1. TiNb2Al9 (Fmmm): PET-MAD-S 1.6 (machine-learned potential) aggregate shear-wave velocity VS 4.744 km/s, Debye temperature derived from elastic moduli 621.3 K
2. K4H4TeSSe2 (Cm, #8): HSE12s aggregate shear-wave velocity VS 1.477 km/s, Debye temperature derived from elastic moduli 163.5 K